Calculated properties

r2SCAN ΔSCF on HSE06 geometries gives a Si atom (bonded to 3 Si at 2.34 to 2.35 Å; 0.0 Å from the defect's centre; 0.7 Å into the Si from the interface) at a Si dangling bond (backed by three Si, a model of the Pb1 centre) (charge -1; 0.7 Å into the Si from the interface) in a stack of structural model 3 of SiO2 on (001)-oriented Si (remark: atoms' shifts narrowly missed their lab check; one small model of the interface; the frozen core made Si's shifts 12% too large in test molecules) a ΔBE(Si 2p) vs. the interior mean of defect-free Si of -1.65 eV.
r2SCAN ΔSCF gives the (N(Si) + H(i)) complex in c-silicon (charge 0, atom: Si with 1 N at 1.83 Å and 3 Si at 2.34 to 2.44 Å, 1.8 Å from the defect) (remark: such values missed their lab check; one k-point can split like atoms by about 0.3 eV; the frozen core may make Si's shifts 10 to 20% too large) a ΔE_B(Si 2p) relative to the perfect crystal of 0.95 eV, an initial-state Si 2p binding-energy shift with respect to the pristine crystal of 0.87 eV and a final-state contribution to the Si 2p core-level shift relative to the perfect crystal of 0.08 eV.